Crystal & Symmetry & Case & Functional & Remark & Result \\
\hline
Al₂CuPt & P3m1 & - & PBEsol & - & N(E) within ~0.2 eV of EF 0.382 states/eV per atom; average Fermi velocity 6.903 10⁵ m/s; Drude ħω_p (rms average over x, y and z) 6.882 eV; bare in-plane plasma frequency ωp,ab 6.733 eV; ωp ∥ c 7.170 eV; mean ρ0 × λ over crystal directions 9.214 10⁻¹⁶ Ω m² \\
TlGaPAs & Pmm2 & -1.5% biaxial strain in the (001) plane & PBEsol & without LO-TO splitting & highest phonon wavenumber at q = 0 (without LO–TO splitting) 321 cm^-1 \\
BaSrTi2O6 & I4mm & +4.5% shear strain between [001] and [100] & PBE & - & electron effective mass m* 0.84 mₑ \\
Al2Se2Te & R3m & - & PBE+D3(BJ) & - & mass density 4.962 g/cc; mean nearest-neighbour distance 2.596 Å; unit-cell edge length a 3.732 Å; length of lattice vector c 28.26 Å; avg. NN distance at the Al site (6 neighbors) 2.659 Å \\
Ir₃La & R-3m & - & SCAN & - & N(E) within ~0.4 eV of EF 0.769 states/eV per atom \\
AlInP₂ & P-4m2 & under uniaxial strain of +2.4% in the [001] direction & PBEsol & - & min. optical phonon freq. at Γ (imag. as negative) 97.70 cm^-1; one-third of the trace of the high-frequency dielectric tensor 9.610 \\
Al₂PSb & R3m & - & r2SCAN & without LO-TO splitting & highest phonon wavenumber at q = 0 (without LO–TO splitting) 418 cm^-1 \\
O₉Re₂W & P4/mmm & - & PBE & - & N(E) within ~0.4 eV of EF 0.158 states/eV per atom \\